Calculated properties

At the DD-r2SCAN level, Ti_{Hf}–Mg_{Hf} in monoclinic HfO2 in P2_1/c, no. 14 (energetically preferred configuration in each charge state) (remark: the pair may not be bound; not checked against measurements) shows a relaxation volume (charge -3, Fermi level at the valence band top) of 4.0 Å³ and a relaxation volume (charge -3, Fermi level at the conduction band bottom) of 0.3 Å³. At the rev-vdW-DF2 level, Sn_6 cluster on 1L-WS2 (unreacted with the surface) (remark: the same calculation in r2SCAN+rVV10 missed its lab check; the flat form isn't level) shows an energy of the heaped or upright form less the flat-lying form of -0.92 eV. At the rev-vdW-DF2//r2SCAN+rVV10 level, the ligand transfer F* + SnCl4 → Cl* + SnFCl3, which hands Cl to a top Zr atom (originally bonded to 6 F) on beta-ZrF4 (-111) (simulation cell with a 1.80 nm² cross-section parallel to the surface) (remark: not checked against measurements) shows an adsorption energy before reaction (negative if bound) of -0.42 eV, a reaction energy (from the separated reactants to the separated products) of 0.62 eV, a reaction energy (from the separated reactants to the adsorbed products, before desorption) of 0.13 eV and a desorption energy of the gaseous product of 0.49 eV. According to DFT-r2SCAN, an O atom (bonded to 1 In, 1 Ga and 1 Zn; to 2 In, 1 Ga and 1 Zn without the defect; 1.70 Å from the defect) at interstitial H (charge -1; as a hydroxyl; nearest metals Zn at 2.4 Å, Zn at 2.5 Å, Ga at 2.5 Å, In at 2.8 Å and Ga at 3.0 Å) in amorphous mixed oxide of indium, gallium and zinc in the atomic proportions 2:1:3 (remark: not checked against measurements; a learned potential made the glass; metals trap two of the electrons, and in HSE06 such forms are almost never as stable as charge +1; includes a lasting rearrangement of the glass; without the cell's charged background, about 0.2 eV higher per unit of positive charge; with the core hole its sign may differ) has an initial-state O 1s binding-energy shift (relative to its element's mean in the defect-free film) of -0.04 eV and an initial-state O 1s binding-energy shift (relative to the same atom without the defect) of -0.73 eV. According to ωB97X-D3(BJ), the transition state of the gas-phase protolysis ScCp2Cl + CH3OH → Sc(CH3O)CpCl + CpH (singlet pathway) has a H-C distance (forming bond) of 1.30 Å and a H-C Mayer bond order (forming bond) of 0.54. At the HSE06 on r2SCAN geometries level, a Zn atom (bonded to 4 O; 3.18 Å from the defect) at an O vacancy holding one H (charge -1; as H on metal; the missing O was bonded to 4 Zn; nearest metals Zn at 1.7 Å, Zn at 1.7 Å, Zn at 1.9 Å, Zn at 2.3 Å and Zn at 3.2 Å) in non-crystalline In-Zn oxide of metal composition In:Zn = 1:2 (remark: such values missed their lab check; a learned potential made the glass; it may ionize in a larger cell; metals trap two of the electrons, and in HSE06 such forms are almost never as stable as charge +1) shows a quadrupole coupling C_Q of ⁶⁷Zn of -22.2 MHz. According to DD-PBE0 on HSE06 geometries, V_{Ge}–P_{Ge} in Ge (at the measured lattice, charge 0, spin 1/2, about Cs symmetry, nucleus: Ge with 4 Ge at 2.44 to 2.49 Å, 5.86 Å from the atom with the most spin, mean of 2 alike) (remark: probably depends on the cell's size; sensitive to the k-mesh; rough, as it's sensitive to the k-mesh; the isotropic part lacks core polarization) has an isotropic ⁷³Ge hyperfine coupling a of -8.28 MHz and an axial ⁷³Ge hyperfine coupling b (A∥ = a + 2b) of -2.08 MHz. According to DFT-HSE06, V_{Hf}–W_{Hf} in ordered Hf0.5Zr0.5O2 in Pc, no. 7 (polar orthorhombic phase, Hf and Zr in alternate (001) planes, charge -3, spin 1/2, about C1 symmetry, nucleus: Zr with 7 O at 2.04 to 2.27 Å, 3.49 Å from the atom with the most spin) (remark: not checked against measurements) has a quadrupole coupling eQVzz/h of ⁹¹Zr of 22.7 MHz and a field-gradient asymmetry η of 0.73. According to r2SCAN on HSE06 geometries, Zr_{Si}–F_{O} in quartz (SiO2) in P3_221, no. 154 (charge 0, spin 1/2, about C1 symmetry, nucleus: Si with 4 O at 1.61 to 1.62 Å, 4.83 Å from the atom with the most spin) (remark: this charge is never the stable one; the isotropic part lacks core polarization) has an isotropic ²⁹Si hyperfine coupling a of -41.6 MHz and an axial ²⁹Si hyperfine coupling b (A∥ = a + 2b) of -2.02 MHz. According to r2SCAN ΔSCF on r2SCAN+rVV10 geometries, a C atom (in C2H5Ga; bonded to 2 H, C and Ga) of the adsorbed product of the step O-H* + O-GaEt2* → (O)2GaEt* + C2H6 (earlier: GaEt3 binds at O-H and loses Et as C2H6) on hydroxyl-covered β-Ga2O3(010) slab with 5.8 terminal and 5.8 bridging OH per nm² of surface (at a coverage of 0.73/nm²) (remark: its lab check passed, but had no case like this; the product may have lower forms) has a core-level C 1s binding energy (from the vacuum level of the adsorbate-free surface, calibrated to one measured line) of 288.58 eV. According to HSE06 on HSE06+D3(BJ) geometries, a W atom (bonded to 5 Se at 2.47 to 2.52 Å; 2.9 Å from the defect's centre; 3.0 Å into the monolayer WSe2 from the other interface) at a Se vacancy with added 2 F (charge -1; spin moment 1 μB; 1.3 Å into the monolayer WSe2 from the interface) in a stack of amorphous HfO2/monolayer WSe2 stack (remark: one small model of the interface) has an intrinsic-atomic-orbital (IAO) charge of W (ground state) of 0.35 e. At the DFT-r2SCAN level, H diffusion along the coincidence interface of Ir(111) with β-Si3N4(0001) (matched at 25:3 surface cells, rotated by 30°, Si3N4 strained by 3.2% and 3.2%) (remark: this method missed its lab check; an idealized interface; some host atoms leave their sites in the lowest form) shows an energy of the interstitial H above the most stable state of H there of 0.00 eV. At the B3LYP-D4/C-PCM level, the first transition state in the aqueous cleavage of the Sc-O bond of Sc(OH)2(H2O)-OSi(OH)3 (a cluster model of a silicate of Sc) by H2O2 (keeping its O-O bond) (3 further explicit waters, etchant at 1 mol/L, a path on which the metal first binds the new group; at this point: Sc-O forms) shows a Sc-O distance (bond to the leaving group) of 1.995 Å, a magnitude of the imaginary frequency of 88 cm-1, a Sc-O distance (forming bond) of 3.128 Å and an angle between the forming bond and the bond to the leaving group of 86 degrees. At the DD-PBE0 on HSE06 geometries level, Ge_{Ga}–Cd_{Ga} in GaN (charge +1, spin 1/2, about C1 symmetry, nucleus: Ga with 4 N at 1.93 to 1.95 Å, 1.95 Å from the atom with the most spin, the higher in isotropic coupling's size of 2 such) (remark: the isotropic part lacks core polarization) shows an isotropic ⁶⁹Ga hyperfine coupling a of -79.0 MHz and an axial ⁶⁹Ga hyperfine coupling b (A∥ = a + 2b) of 1.55 MHz. At the DFT-PBEsol level, the band of the C-C stretch of CH bonded to two C and Ru (mixed with the bend of CH bonded to two C and Ru; C-C stretch of CH2 bonded to two C; the higher in wavenumber of 2 such; one mode per cell) at the reacting site after the step O-H* + Ru(EtCp)2 → O-Ru(EtCp)* + EtCpH on hydroxyl-terminated α-Al2O3(0001) (15.3 μ-OH/nm²) (cell covering 1.4 square nanometres) (remark: the product may have lower forms) shows a mean length of the stretching bonds of 1.442 Å. According to r2SCAN+rVV10, ZnO (wurtzite), Na content 25% and In content 25% of cation sites (zero pressure, one Zn24Na12In12O48 SQS) (remark: the same calculation in HSE06 missed its lab check) has a calculated band gap (counting any defect levels) of 0.7 eV. According to CCSD(T)//ωB97X-D3(BJ), the gas-phase dissociative electron attachment e⁻ + AsCl2(OtBu) → AsCl(OtBu)⁻ + Cl (remark: not checked against measurements) has a thermochemical threshold energy at 0 K of 1.89 eV. At the DFT-r2SCAN level, AlP in F-43m (in tension along [110], other stresses relaxed) shows a distance between the Al-P neighbours that the load stretches most (at 27.5% tensile strain) of 2.638 Å and a distance between the Al-P neighbours that the load stretches most (at 30% tensile strain) of 2.654 Å. At the ωB97M-V/SMD//B3LYP-D4 level, the aqueous cleavage of the Ga-O bond of Ga(OH)2(H2O)-OGa(OH)2(H2O) (a cluster model of Ga2O3) by F⁻ (3 further explicit waters, etchant at 1 mol/L, a path on which the metal first binds the new group) (remark: this method missed its lab check; includes the metal's uptake of water; the metal may hold too few waters; forms with a further bridge, which can be much lower, were left out) shows an electronic energy of the first transition state relative to the separated reactants (Ga-F forms) of -83.1 kJ/mol. According to r2SCAN+rVV10, AlEt3 adsorbed on hydroxylated wurtzite ZnO(0001), with 5.6 bridging OH per nm² (molecular adsorbate, areal density 0.92 nm⁻²) (remark: the slab has an unscreened polarization field; at best metastable, as a reacted form is lower in r2SCAN+rVV10; a bond of the surface opens) has a shortest bond from adsorbate Al to surface O of 1.82 Å, a largest change in Al-C bond length on adsorption of 0.066 Å and a largest change in C-H bond length on adsorption of 0.016 Å. At the r2SCAN on HSE06 geometries level, Si_{Ge}–Al_{Ge} in rutile GeO2 in P4_2/mnm, no. 136 (charge 0, spin 1/2, about Cs symmetry, nucleus: O with 1 Si at 1.78 Å and 2 Ge at 1.90 to 1.95 Å, 2.54 Å from the atom with the most spin, mean of 2 alike) shows a quadrupole coupling eQVzz/h of ¹⁷O of 6.59 MHz and a net spin on the atom (in its Voronoi cell) of 0.040 electrons. According to RPBE//rev-vdW-DF2, the H-elimination step cyclo[C(CH3)CH2CH2CH2CH]* → cyclo[C(CH3)CH2CH2CHCH]* + H* on a HfN(100) slab with Hf/N termination (remark: not checked against measurements) has a reaction energy (each species adsorbed separately) of -0.14 eV. At the RPBE on r2SCAN geometries level, In_{Si} in ZrSi2 in Cmcm, no. 63 (lowest-energy inequivalent site) (remark: not checked against measurements) shows a solution energy (against bulk In and bulk Si) of 0.83 eV. At the DFT-HSE06 level, H_{i}–Al_{Si} in ZrSiO4 in I4_1/amd, no. 141 (energetically preferred configuration in each charge state) (remark: the supercell may bias an open shell's anisotropy; not checked against measurements) shows a slope of the formation energy with tensile biaxial strain in the (001) plane (charge +1, Fermi level at the valence band top) of -68 meV/%, a slope of the formation energy with tensile strain under uniaxial stress along [100] (charge +1, Fermi level at the valence band top, minimum over orientations) of -34 meV/% and a slope of the formation energy with tensile strain under uniaxial stress along [100] (charge +1, Fermi level at the valence band top, maximum over orientations) of -31 meV/%. According to DFT-r2SCAN, a Ga atom (with a share of the trapped electrons; neighbours O at 1.90, 1.91 and 1.95 Å; nearest metal In at 2.69 Å; 1.46 Å from the defect) at an O vacancy holding one H (charge -1; as H on metal; the missing O was bonded to 1 In and 2 Ga; nearest metals Ga at 1.5 Å, In at 1.6 Å, Ga at 2.3 Å, Ga at 3.3 Å and In at 3.4 Å) in non-crystalline In-Ga oxide of metal composition In:Ga = 1:2 (remark: a learned potential made the glass; metals trap two of the electrons, and in HSE06 such forms are almost never as stable as charge +1) has a gain of s electrons in the atom's sphere (relative to the same atom without the defect) of 0.10. At the DLPNO-CCSD(T)/CBS//B3LYP-D4 plus ωB97M-V/SMD solvation level, wet-chemical scission of the aluminum silicate model compound Al(OH)2(H2O)–OSi(OH)3 at its Al–O bond by aqueous H2O2 along a pathway that conserves the O–O bond (extra explicit waters: 3, etchant: 1 M, path: new group binds to the metal first) (remark: this method missed its lab check; includes the metal's uptake of water; the metal may hold too few waters; forms with a further bridge, which can be much lower, were left out) shows a Gibbs energy of the third transition state relative to the separated reactants (H transfer, 25 °C) of 49.0 kJ/mol. At the harmonic transition-state theory on optB88-vdW//rev-vdW-DF2 level, SiH3Cl(a) → SiH3(a) + Cl(a) on Si-terminated t-WSi2(112) predosed to a coverage of 12.9 O atoms/nm² (1.24 nm² of surface per periodic cell) (remark: the same calculation in rev-vdW-DF2 missed its lab check on clean surfaces' barriers; the surface itself rearranges; it may split as it lands; may include a further rebuilding of the surface) shows a log10 of the forward rate constant in s⁻¹ (200 °C) of -4.9, a log10 of the forward rate constant in s⁻¹ (300 °C) of -1.9 and a log10 of the forward rate constant in s⁻¹ (400 °C) of 0.1. At the r2SCAN ΔSCF on r2SCAN+rVV10 geometries level, a C atom (in C13H17HfO; bonded to 3 H and C; 3.1 Å above the adsorbate-free surface's top heavy atom) of reacted Hf(MeCp)2Me(OMe) (split into C13H17HfO (on O) and CH3 (on Ru)) on Ru(0001) with a quarter monolayer of atomic oxygen adsorbed at hcp hollows in a (2×2) arrangement (at a coverage of 0.57/nm²) (remark: not checked against measurements; other products may be lower) shows a core-level C 1s binding-energy shift (relative to C bonded to 3 H and C in gaseous Hf(MeCp)2Me(OMe), after adding the adsorbate-free surface's work function) of -0.30 eV, an initial-state part of the C 1s shift (relative to C bonded to 3 H and C in gaseous Hf(MeCp)2Me(OMe), after adding the adsorbate-free surface's work function) of 1.05 eV and a final-state (screening) part of the C 1s shift (relative to C bonded to 3 H and C in gaseous Hf(MeCp)2Me(OMe), after adding the adsorbate-free surface's work function) of -1.35 eV. At the TASK on r2SCAN geometries level, In2O3 (Ia-3) at a substitutional Se doping level of 1.9×10²¹/cm³ (4.17% of O positions) (without spin-orbit coupling, periodic arrangement of neutral dopant atoms, undoped bulk r2SCAN cell dimensions) (remark: not checked against measurements) shows a band velocity relative to the undoped band's (corrected for the array's band folding, conduction band, at the level that one electron per dopant would reach) of 0.99, a spectral weight kept by the unfolded band (conduction band, at the level that one electron per dopant would reach) of 93 %, a share of the band on Se (conduction band, at the level that one electron per dopant would reach) of 3.1 % and a share of the band on the replaced atom before doping (conduction band, at the level that one electron per dopant would reach) of 1.9 %. According to r2SCAN+rVV10, zinc and germanium co-doped GaN, hexagonal BN-like polymorph with planarity enforced, 4.17% and 4.17% of cation sites respectively (zero pressure, one Ga44Zn2Ge2N48 SQS) has a mean Bader charge of Ga of 1.71 e, a mean Bader charge of Zn of 1.14 e, a mean Bader charge of Ge of 2.12 e and a mean Bader charge of N of -1.70 e. At the DFT-PBEsol level, random substitution of silicon by chlorine in NiSi2 in Fm-3m, no. 225 (Si-site fraction 9%, overall site fraction 5.8/100) (remark: many defects may have changed form on relaxing) shows a root-mean-square displacement of the atoms from their lattice sites of 0.31 Å and a largest principal strain against the perfect crystal at equal volume (in any cell, uncertain by up to 2 points) of 0.9 %. At the HSE06 on r2SCAN geometries level, a Ga atom (bonded to 4 O at 1.80 to 1.93 Å) (the higher in coupling of 2 such) in amorphous Ga-Zn oxide (Ga:Zn = 2:1) (defect-free, quenched sample 5) (remark: such values missed their lab check; a learned potential made the glass) shows a quadrupole coupling C_Q of ⁷¹Ga of -12.8 MHz.